r2SCAN gives Ni replacing Ti at the coherent interface between C54-TiSi₂(001) and O-terminated α-quartz SiO₂(0001) (substituting at Ti site lying 1.3 Å from the interface plane, 1 solute per 0.59 nm² of interface area, 1:1 surface unit-cell matching, 0.1° relative rotation, SiO₂ strains -2.9% and -3.4%, a ≤ b ≤ c axis order) (remark: not checked against measurements; an idealized interface, with no sites tried inside the SiO2) a segregation energy from substitutional solution in the TiSi₂ bulk (negative when the solute is bound) of -1.38 eV. RPBE predicts that S replacing Ti at the N-terminated TiN(111)/C54 TiSi₂(001) coincidence interface (one solute per 1.38 nm² of interface, 7:19 surface-cell match, rotation angle 4.2°, TiN under -3.1% and -3.6% in-plane strain, a shortest, c longest) (remark: not checked against measurements; an idealized interface, with no sites tried inside the TiN; may depend strongly on the coverage; the solute relaxes over 1 Å off that site) has a minimum segregation energy over all sites, relative to a substitutional site in bulk TiSi₂ (negative if bound) of -2.07 eV. RPBE gives W substituting for Ti at the coincidence interface of C54 TiSi2(001) with bcc Ta(110) (one solute atom per 1.18 nm², matched at 6:15 surface cells, rotated by 10.7°, Ta strained by 1.6% and 0.2%, with a the shortest axis and c the longest) (remark: not checked against measurements; an idealized interface, with no sites tried inside the Ta) a minimum segregation energy over all sites, relative to a substitutional site in bulk TiSi₂ (negative if bound) of -0.10 eV.